Simulation summary

Within PBEsol, InGa3S4 (space group Pm) is found to have an electron effective mass m* of 0.33 mₑ.
Within PBEsol, a (110) film of NiAl (about 14 Å thick, with Pt for the outermost Al) is found to have a work function of 5.3 eV.
Within LDA, the MoSi2-type Hf2Cu(110) surface (11.0 Å film) is found to have a work function of 4.2 eV.
A sheet of Sb4SeTe5 (space group P2/m) (3 layers) was studied in RPBE+D3, where its valence band maximum below the vacuum level equals 4.4 eV.
the CaAg(100) surface (space group Cmcm) (4.1 Å film) was studied in PBE (remark: doubtful), where its DOS near E_F (about ±0.2 eV) equals 0.363 states/eV per atom.
Within PBEsol+U, the (001) surface of NiO (space group Fm-3m) (12.3 Å film) (remark: doubtful) is found to have a calculated band gap of 0.0 eV. When bulk NiO (rock-salt, Fm-3m) is measured, the band gap is 4.0 eV (approximate, gap for the d states).
Within LDA, HfTi2VO8 (space group P2) is found to have a maximum site-projected spin moment of 0.806 μB.
As substituting for Te in CdHgTe2 (space group P-4m2) (1 in 16) was studied in r2SCAN, where its substitution energy E_sub equals 1.2 eV.